H interstitial at the SiO2/Si0.5Ge0.5(001) interface (Si0.5Ge0.5 strained to Si), site in a-SiO2 at 1.1 Å from interface no. 2, coordinated by 2 Si in the +1 state and by 1 Si in the -1 state / HSE06 hybrid DFT (remark: one site in one model; its rebonding leaves an atom further out short of a bond; its depth differs with its charge; this method missed its lab check; includes rebonding) / vertical level above valence band of Si0.5Ge0.5 (charge 0 to -1) 0.65 eV / relaxation energy after the vertical transition (charge 0 to -1) 0.39 eV / mass-weighted displacement ΔQ between the charge states (0/-1) 7.4 amu^½ Å